Cr2Rh3Ir3 (space group Pmmm)
functional: r2SCAN
field gradient Vzz (Cr): -0.52 ×10²¹ V/m²
field gradient's asymmetry (Cr): 0.89
quadrupole coupling size (Cr): 1.88 MHz
highest NQR line (Cr): 1.06 MHz

Na3CrN3 (space group Cmc21)
functional: r2SCAN
energy of formation: -0.46 eV per atom